r2SCAN meta-GGA gives CaAl2ZrO6 (R32) a calculated electronic band gap of 4.19 eV.

rev-vdW-DF2 predicts that SbBN2 (R32) (at 12 GPa) has a calculated electronic band gap of 0.00 eV.

PBE0@PBE predicts that Mg₂SnGeO₆ (R3, #146) (under 2 GPa pressure) has a calculated electronic band gap of 5.77 eV.

GGA-PBEsol predicts that MgZnSn2O6 (R3) (+1.2% biaxial strain in the (0001) plane) has a calculated electronic band gap of 1.79 eV.

HSE06 hybrid DFT predicts that a sheet of GeBi₂S₂Te₂ (remark: doubtful: the step to a band edge, which was taken from another method's bands, may not hold here) has a calculated electronic band gap of 0.27 eV.

PBEsol+D3(BJ) gives AsAlO3 (R3m) (at 6 GPa) a calculated electronic band gap of 3.45 eV.

r2SCAN+rVV10 gives the zinc indium aluminum oxide Zn₂InAlO₅ (P6₃/mmc, #194) a calculated electronic band gap of 2.11 eV.

GGA-PBE predicts that GeSb₂S₄ (R3m, #160) has a calculated electronic band gap of 0.19 eV.

PBEsol+D3(BJ) gives ZnSiS₃ (Cc, #9) a calculated electronic band gap of 2.45 eV.

HSEsol predicts that sodium tetrachloroindate (P3m1, #156) (at the lattice parameters of NaInBr₄) has a calculated electronic band gap of 0.00 eV.

GW (G0W0@PBE) gives CsLiO (P63/mmc) a calculated electronic band gap of 3.23 eV.

HSE06 hybrid DFT gives MgSnGe₂O₄ (I4mm, #107) a calculated electronic band gap of 1.64 eV.